Relaxed structures from a DFT study of Al on In's site at the In core of the 30° Shockley partial in InP (F-43m)

They can include metastable forms and reference structures, such as a clean host or a free molecule. Learned potentials proposed many of the starting structures, and made any amorphous part.

The defect in the dipole's cell (AlIn287P288, charge +2), relaxed in r2SCAN:
576
Lattice="22.3452 -20.4671 0.9988 21.172 20.4671 -0.9253 0 0 16.707" pbc="T T T"
P 13.003 9.791 -0.408
In 27.545 7.221 -0.252
P 27.514 9.772 -0.255
In 15.432 10.628 -0.279
In 29.907 10.639 -0.336
P 15.463 13.195 -0.259
P 17.892 6.391 -0.228
P 25.142 6.375 -0.19
In 20.309 7.229 -0.192
P 20.282 9.785 -0.21
In 22.695 10.63 -0.204
P 22.697 13.186 -0.168
In 17.889 14.039 -0.178
In 25.104 14.034 -0.201
In 25.207 3.824 -0.13
P 17.959 16.602 -0.084
P 25.128 16.589 -0.12
In 20.387 17.468 -0.063
In 15.859 0.445 0.035
In 22.954 0.417 0.035
P 13.522 -0.478 0.139
In 28.021 -2.954 0.232
In 13.548 -3.033 0.292
P 30.524 -7.231 0.391
P 32.964 -3.747 0.364
In 11.175 -6.565 0.482
In 32.941 -6.342 0.483
P 11.226 -4.051 0.492
P 8.738 -7.288 0.621
In 6.345 -3.007 0.735
In 35.413 -3.014 0.804
P 6.389 -0.444 0.869
In 4.056 0.468 0.989
P 42.941 -0.438 1.1
P 35.69 -0.448 1.185
In 40.553 0.433 1.167
P 4.405 3.002 1.241
In 6.859 3.831 1.302
P 6.92 6.389 1.419
In 33.5 0.676 1.502
In 35.99 3.936 1.471
P 35.977 6.466 1.542
P 9.973 -0.637 1.629
In 9.358 7.201 1.617
P 11.891 2.922 1.716
P 33.571 3.152 1.698
In 31.143 7.28 1.714
P 31.134 9.821 1.736
In 11.792 10.663 1.664
In 14.301 3.827 1.844
P 14.242 6.385 1.763
P 28.767 6.366 1.824
P 16.651 9.79 1.821
In 26.309 10.626 1.84
P 31.286 -0.392 1.934
In 28.811 3.811 1.853
P 21.521 6.379 1.905
In 16.666 7.23 1.851
In 23.929 7.227 1.895
P 23.901 9.781 1.882
In 19.072 10.631 1.877
P 19.09 13.191 1.912
P 26.305 13.18 1.873
In 21.507 14.043 1.93
P 19.182 2.978 1.955
P 26.422 2.967 1.962
In 21.591 3.826 1.971
P 21.564 16.601 2.02
In 23.977 17.467 1.995
P 24.218 -0.436 2.111
In 12.243 0.411 2.142
In 19.35 0.429 2.135
In 26.619 0.42 2.072
In 21.947 -16.612 2.242
P 16.95 -0.424 2.185
P 19.532 -17.477 2.287
P 22.008 -14.055 2.33
In 24.427 -13.205 2.337
In 22.001 -6.384 2.338
P 21.939 -3.829 2.263
In 17.102 -2.977 2.298
In 24.351 -2.988 2.272
In 17.219 -13.171 2.384
P 17.206 -10.624 2.42
P 24.448 -10.644 2.37
In 19.617 -9.781 2.37
In 26.869 -9.802 2.416
P 19.588 -7.228 2.355
P 26.863 -7.237 2.386
In 14.752 -6.4 2.444
P 14.709 -3.845 2.406
P 29.243 -3.823 2.359
In 31.655 -2.957 2.385
In 29.284 -6.395 2.46
In 9.961 -3.102 2.474
P 31.724 -10.688 2.562
In 12.374 -9.815 2.562
P 12.357 -7.268 2.606
P 34.158 -7.221 2.599
In 7.532 -6.436 2.715
In 36.594 -6.412 2.819
P 7.558 -3.886 2.773
In 7.821 0.429 2.8
P 36.644 -3.838 2.904
In 39.092 -3.007 3.001
P 2.967 -0.44 3.096
P 39.283 -0.442 3.22
In 0.582 0.437 3.154
In 36.925 0.488 3.296
P 8.134 2.929 3.375
P 37.104 3.026 3.556
In 10.592 3.723 3.744
P 10.583 6.309 3.727
In 34.782 7.278 3.656
In 32.325 3.946 3.806
P 32.364 6.472 3.796
In 12.999 7.211 3.834
P 13.003 9.788 3.772
In 29.922 10.658 3.83
In 27.551 7.228 3.914
P 27.526 9.782 3.915
In 15.428 10.636 3.899
P 15.451 13.205 3.921
P 15.525 2.973 3.97
P 29.992 3.002 3.981
In 17.951 3.82 4.028
In 25.209 3.828 4.042
P 17.886 6.377 3.951
P 25.149 6.38 3.98
In 20.304 7.224 3.988
P 20.284 9.782 3.967
In 22.698 10.633 3.974
P 22.714 13.193 4.008
In 17.88 14.041 3.999
In 25.124 14.05 3.976
In 30.141 0.467 4.101
P 22.814 2.97 4.065
P 17.937 16.604 4.091
P 25.189 16.611 4.056
In 20.364 17.463 4.114
P 27.786 -0.452 4.205
P 20.595 -0.434 4.205
In 15.662 0.428 4.236
In 22.989 0.421 4.185
P 23.13 -17.473 4.329
In 25.554 -16.611 4.336
In 20.722 -2.986 4.345
In 18.354 -16.6 4.385
P 25.627 -14.055 4.43
In 20.807 -13.195 4.424
P 23.211 -7.236 4.435
In 18.379 -6.389 4.446
P 18.321 -3.836 4.378
P 25.573 -3.841 4.382
In 27.99 -3.003 4.428
P 13.223 -0.433 4.367
P 18.392 -14.046 4.466
In 28.053 -13.212 4.499
P 20.815 -10.639 4.458
P 28.087 -10.648 4.516
In 16.003 -9.792 4.521
In 23.232 -9.794 4.454
P 15.975 -7.243 4.515
In 25.63 -6.4 4.464
P 32.957 -3.736 4.545
In 13.475 -2.984 4.473
P 13.601 -10.654 4.617
In 30.514 -9.807 4.63
P 30.523 -7.228 4.571
In 11.113 -6.357 4.667
In 32.94 -6.339 4.658
P 11.058 -3.767 4.685
P 8.733 -7.259 4.793
In 6.433 -3 4.904
In 35.411 -3.001 4.992
P 6.732 -0.44 4.994
In 4.288 0.427 5.132
P 42.853 -0.441 5.273
In 40.468 0.438 5.34
P 35.692 -0.435 5.371
P 4.443 2.981 5.407
In 6.884 3.815 5.46
P 6.931 6.378 5.582
In 35.983 3.936 5.681
P 35.976 6.467 5.741
In 9.363 7.202 5.785
In 11.791 10.669 5.839
In 33.533 0.684 5.888
P 11.842 2.888 5.924
P 33.558 3.166 5.899
P 14.228 6.364 5.946
In 31.139 7.293 5.896
P 31.132 9.832 5.905
In 14.273 3.797 6.034
P 28.755 6.401 6.008
In 16.655 7.218 6.026
P 16.646 9.782 5.993
In 26.31 10.616 6.013
P 19.191 2.976 6.128
P 26.405 2.968 6.139
In 21.6 3.822 6.147
In 28.779 3.856 6.073
P 21.527 6.376 6.079
In 23.935 7.222 6.071
P 23.902 9.775 6.058
In 19.069 10.628 6.052
P 19.09 13.189 6.082
P 26.3 13.17 6.054
In 21.508 14.043 6.1
P 31.354 -0.439 6.245
P 21.568 16.603 6.182
In 23.982 17.476 6.152
P 16.974 -0.433 6.281
P 24.159 -0.447 6.3
In 19.37 0.427 6.268
In 26.543 0.419 6.271
In 21.929 -16.611 6.422
P 21.926 -3.837 6.449
P 19.511 -17.476 6.466
P 21.998 -14.055 6.507
In 24.416 -13.2 6.516
P 24.442 -10.643 6.546
P 19.581 -7.231 6.54
In 21.993 -6.392 6.52
P 14.71 -3.853 6.532
P 29.243 -3.831 6.546
In 17.103 -2.984 6.453
In 24.336 -2.997 6.455
In 17.217 -13.172 6.571
P 17.203 -10.625 6.607
In 19.614 -9.785 6.553
In 26.865 -9.805 6.597
P 26.858 -7.242 6.565
In 14.759 -6.406 6.601
In 29.28 -6.401 6.644
In 31.67 -2.995 6.61
In 12.106 0.404 6.563
P 31.725 -10.687 6.735
In 12.375 -9.817 6.698
P 12.36 -7.273 6.694
P 34.153 -7.215 6.778
In 7.527 -6.452 6.903
In 9.927 -3.101 6.914
In 36.585 -6.396 7.002
P 7.528 -3.906 6.994
P 36.627 -3.824 7.098
In 39.08 -3.003 7.184
P 2.988 -0.428 7.181
In 7.681 0.446 7.226
In 0.591 0.436 7.263
P 39.263 -0.442 7.419
In 36.891 0.468 7.553
P 8.09 2.965 7.577
P 9.933 -0.628 7.739
P 37.094 3.014 7.754
In 34.764 7.305 7.848
In 10.561 3.744 7.94
P 10.574 6.324 7.906
P 13 9.796 7.95
In 32.32 3.955 8.022
P 32.35 6.486 7.973
In 12.994 7.219 8.011
In 29.91 10.64 8.009
P 15.557 2.978 8.143
P 17.895 6.389 8.125
In 27.542 7.228 8.111
P 20.284 9.783 8.143
P 27.514 9.778 8.099
In 15.429 10.636 8.071
P 15.457 13.204 8.09
P 22.81 2.966 8.25
P 29.981 3.001 8.154
In 17.97 3.837 8.2
In 25.208 3.82 8.233
P 25.143 6.372 8.163
In 20.314 7.227 8.163
In 22.698 10.628 8.15
P 22.699 13.184 8.184
In 17.886 14.042 8.171
In 25.106 14.03 8.152
P 25.129 16.586 8.232
In 30.094 0.46 8.313
P 17.954 16.604 8.258
In 20.383 17.47 8.284
P 27.738 -0.454 8.366
P 20.543 -0.431 8.395
In 15.865 0.444 8.389
In 22.947 0.414 8.381
P 23.134 -17.477 8.493
In 25.561 -16.616 8.494
In 20.702 -2.982 8.524
P 13.526 -0.477 8.493
In 18.336 -16.606 8.571
P 18.391 -14.052 8.648
P 25.629 -14.06 8.596
In 20.803 -13.2 8.605
P 20.815 -10.645 8.636
In 23.23 -9.8 8.635
P 23.209 -7.243 8.612
In 18.364 -6.383 8.626
In 25.625 -6.405 8.642
P 18.296 -3.828 8.558
P 25.565 -3.848 8.558
In 13.55 -3.032 8.645
In 27.977 -3 8.607
In 28.059 -13.228 8.666
P 28.087 -10.661 8.691
In 15.988 -9.782 8.702
P 15.956 -7.23 8.697
P 13.575 -10.615 8.798
In 30.512 -9.815 8.807
P 30.522 -7.238 8.751
In 11.177 -6.564 8.835
In 32.94 -6.344 8.847
P 11.228 -4.05 8.845
P 32.969 -3.755 8.75
P 8.739 -7.287 8.97
In 6.346 -3.009 9.088
In 35.41 -2.929 9.19
P 6.389 -0.445 9.22
In 4.056 0.467 9.337
P 42.927 -0.436 9.434
In 40.533 0.429 9.495
P 35.572 -0.382 9.583
P 4.406 3.001 9.593
In 6.859 3.831 9.656
P 6.92 6.388 9.773
In 35.922 3.904 9.87
P 35.97 6.447 9.909
P 9.974 -0.637 9.983
In 9.358 7.201 9.97
In 11.789 10.672 10.022
P 11.892 2.922 10.07
P 33.52 3.125 10.064
P 14.243 6.386 10.116
In 31.136 7.306 10.075
P 31.131 9.843 10.088
In 14.302 3.827 10.197
P 28.761 6.389 10.193
In 16.667 7.23 10.201
P 16.651 9.79 10.168
P 23.904 9.779 10.237
In 19.072 10.632 10.228
In 26.312 10.623 10.199
P 26.306 13.178 10.228
P 19.187 2.977 10.311
P 26.422 2.967 10.326
In 21.597 3.822 10.331
In 28.809 3.836 10.276
P 21.526 6.377 10.26
In 23.935 7.224 10.253
P 19.09 13.192 10.26
In 21.506 14.043 10.28
In 23.976 17.466 10.345
P 31.238 -0.456 10.397
P 21.562 16.602 10.367
P 16.957 -0.422 10.54
P 24.168 -0.446 10.478
In 12.244 0.411 10.495
In 19.36 0.429 10.494
In 26.557 0.416 10.459
P 19.522 -17.482 10.638
In 21.936 -16.618 10.593
P 21.924 -3.838 10.618
In 24.334 -2.997 10.63
P 22.003 -14.061 10.683
In 17.205 -13.181 10.747
In 24.421 -13.212 10.691
P 24.441 -10.654 10.724
In 19.611 -9.788 10.726
P 26.849 -7.254 10.741
P 19.581 -7.235 10.71
In 21.992 -6.392 10.693
P 29.221 -3.85 10.72
In 17.105 -2.975 10.653
In 33.477 0.66 10.708
P 17.201 -10.632 10.776
In 26.862 -9.814 10.771
In 14.754 -6.396 10.799
In 29.268 -6.411 10.818
P 14.711 -3.842 10.76
In 9.962 -3.102 10.828
In 31.632 -2.964 10.767
P 31.724 -10.688 10.916
In 12.375 -9.806 10.92
P 12.358 -7.261 10.961
P 34.154 -7.213 10.966
In 7.533 -6.439 11.068
P 7.559 -3.888 11.126
In 36.591 -6.402 11.17
In 7.819 0.428 11.153
P 36.65 -3.836 11.255
In 39.101 -3.009 11.355
P 2.964 -0.441 11.442
In 0.578 0.436 11.493
P 39.34 -0.456 11.57
In 36.956 0.389 11.66
P 8.133 2.927 11.729
P 37.097 2.965 11.91
In 34.775 7.285 12.013
In 10.591 3.723 12.097
P 10.582 6.308 12.081
P 13.003 9.787 12.126
In 32.376 4.001 12.179
P 32.348 6.522 12.157
In 12.998 7.211 12.187
In 15.429 10.632 12.248
In 29.922 10.661 12.191
P 15.526 2.973 12.323
P 30.041 2.972 12.341
P 17.886 6.378 12.303
P 25.153 6.378 12.341
In 20.305 7.225 12.34
In 27.557 7.227 12.292
P 20.284 9.783 12.319
P 27.527 9.782 12.28
In 22.698 10.634 12.327
P 15.455 13.198 12.265
In 25.123 14.051 12.329
P 22.82 2.97 12.429
In 17.952 3.82 12.381
In 25.218 3.825 12.409
P 22.712 13.194 12.36
In 17.882 14.036 12.351
P 17.945 16.597 12.443
P 25.186 16.613 12.408
In 30.116 0.403 12.545
In 20.368 17.461 12.466
P 27.738 -0.456 12.575
P 20.598 -0.433 12.573
In 15.665 0.428 12.59
In 22.993 0.421 12.57
P 23.129 -17.475 12.677
In 18.321 -16.617 12.736
In 25.552 -16.613 12.687
P 18.321 -3.835 12.734
P 25.559 -3.849 12.736
In 20.723 -2.985 12.704
P 13.224 -0.432 12.721
P 18.39 -14.059 12.819
P 25.627 -14.056 12.784
In 20.801 -13.203 12.777
P 20.812 -10.645 12.813
In 23.227 -9.8 12.808
P 23.205 -7.242 12.789
In 18.38 -6.387 12.802
In 25.623 -6.406 12.817
In 13.476 -2.982 12.827
In 27.972 -3.002 12.78
In 28.053 -13.212 12.853
P 28.089 -10.648 12.871
In 16.005 -9.788 12.876
P 15.977 -7.24 12.87
P 30.529 -7.225 12.923
P 32.969 -3.705 12.919
P 13.604 -10.646 12.972
In 30.516 -9.803 12.984
In 11.113 -6.354 13.023
In 32.938 -6.304 13.022
P 11.058 -3.764 13.039
P 8.732 -7.256 13.15
In 6.432 -3.001 13.257
P 6.728 -0.441 13.346
In 35.447 -2.974 13.351
In 4.282 0.426 13.483
In 33.548 0.661 13.531
P 42.882 -0.446 13.627
In 40.504 0.434 13.689
P 35.808 -0.463 13.796
P 4.441 2.981 13.76
In 6.882 3.814 13.813
P 6.931 6.378 13.936
In 35.962 3.914 14.012
P 35.983 6.454 14.085
In 9.362 7.202 14.139
P 33.576 3.115 14.234
In 11.79 10.67 14.191
P 11.84 2.887 14.277
P 14.228 6.362 14.298
In 31.133 7.3 14.261
P 16.646 9.781 14.345
P 31.129 9.838 14.27
In 14.272 3.796 14.386
In 28.827 3.803 14.423
P 21.524 6.378 14.434
P 28.766 6.365 14.376
In 16.655 7.218 14.378
In 23.933 7.224 14.425
P 23.901 9.778 14.412
In 19.068 10.627 14.405
In 26.308 10.621 14.371
P 19.091 13.188 14.437
P 26.298 13.173 14.409
P 19.189 2.978 14.483
P 26.428 2.97 14.504
In 21.598 3.825 14.502
In 21.507 14.044 14.454
P 21.568 16.603 14.538
In 23.981 17.477 14.506
P 16.973 -0.433 14.637
In 19.367 0.429 14.629
P 24.195 -0.437 14.683
P 31.417 -0.315 14.715
In 26.59 0.422 14.669
P 19.517 -17.478 14.809
In 21.931 -16.611 14.771
P 21.933 -3.832 14.806
In 17.103 -2.984 14.809
In 24.344 -2.99 14.812
P 22.002 -14.054 14.859
In 17.216 -13.175 14.919
In 24.418 -13.197 14.869
P 24.446 -10.639 14.899
In 19.616 -9.783 14.907
In 26.868 -9.798 14.95
P 19.585 -7.229 14.895
P 26.865 -7.235 14.916
In 21.998 -6.387 14.875
P 14.71 -3.853 14.886
P 29.258 -3.819 14.884
In 31.656 -2.873 14.941
In 12.103 0.403 14.916
P 17.206 -10.626 14.96
P 12.359 -7.271 15.049
In 14.758 -6.405 14.956
In 29.286 -6.385 14.989
P 31.726 -10.688 15.089
In 12.373 -9.816 15.051
P 34.157 -7.216 15.128
In 7.526 -6.452 15.26
P 7.526 -3.906 15.349
In 9.925 -3.1 15.268
In 36.596 -6.42 15.353
P 36.658 -3.856 15.44
In 39.1 -3.008 15.54
P 2.992 -0.427 15.54
In 0.596 0.437 15.625
In 7.677 0.445 15.579
P 39.345 -0.454 15.788
In 36.987 0.461 15.852
P 8.088 2.964 15.93
P 9.93 -0.628 16.092
P 37.122 3.008 16.083
In 34.757 7.291 16.176
In 10.559 3.743 16.294
In 32.33 3.905 16.298
P 10.573 6.323 16.259
P 32.348 6.446 16.325
In 12.994 7.215 16.363
P 30.021 2.849 16.51
P 15.554 2.978 16.496
Al 30.17 0.459 16.612
P 22.809 2.968 16.603
In 17.965 3.839 16.552
P 27.946 -0.384 16.726
P 23.135 -17.475 16.846
In 25.562 -16.615 16.847
P 20.549 -0.428 16.752
In 18.357 -16.603 16.916
P 25.63 -14.057 16.949
P 18.298 -3.828 16.913
P 25.603 -3.813 16.91
In 20.705 -2.98 16.879
P 18.402 -14.048 16.996
In 20.813 -13.192 16.956
In 28.06 -13.224 17.019
P 28.089 -10.656 17.044
P 20.825 -10.636 16.989
In 23.24 -9.785 16.987
P 15.955 -7.233 17.05
P 23.228 -7.226 16.965
In 18.365 -6.384 16.979
In 25.646 -6.377 16.991
P 13.571 -10.626 17.147
In 15.985 -9.787 17.051
In 30.514 -9.81 17.158
